[PBE] ScNiSi in Pnma, (010) surface, 8.0 Å film: surface energy γ = 1.83 J m-2
[SevenNet-l3i5 (machine-learned potential)] WC-type MoN in P-6m2, (11-20) surface, film thickness 7.1 Å: surface energy γ = 1.71 J m-2
[PBE] FeMo2 in Fmmm, (001) surface, film thickness 6.4 Å: surface energy γ = 2.94 J m-2
[LDA] HT-clinoenstatite MgSiO3, (001) surface, film thickness 4.9 Å (remark: doubtful: it includes the strain energy of another functional's geometry): surface energy γ = 1.25 J m-2
[r2SCAN] AuPt in P-6m2, (11-20) surface, film thickness 5.6 Å: surface energy γ = 1.52 J m-2
[PET-MAD-S 1.6 (machine-learned potential)] Li4CdP2 in R-3m, (11-20) surface, 4.4 Å film: surface energy γ = 0.50 J m-2
[SevenNet-0 (machine-learned potential)] WNi4 in I4/m, (110) surface, 4.0 Å film: surface energy γ = 2.35 J m-2
[PBEsol] Cu4Ni in R-3m, (10-11) surface, film thickness 8.6 Å: surface energy γ = 2.04 J m-2
[PBEsol] B2 AuZn in Pm-3m, (110) surface, 9.0 Å film (remark: doubtful: it includes the strain energy of another functional's geometry): surface energy γ = 1.01 J m-2
[LAK] Ag2PdO2 in Immm, (100) surface, 9.2 Å film (remark: doubtful: it includes the strain energy of another functional's geometry): surface energy γ = 1.24 J m-2
[revPBE] RuTiGe in P4/nmm, (001) surface, film thickness 6.1 Å: surface energy γ = 0.84 J m-2
[MACE-MPA-0 (machine-learned potential)] ordered W0.25Mo0.75N in P-6m2, (11-20) surface, film thickness 7.1 Å: surface energy γ = 2.07 J m-2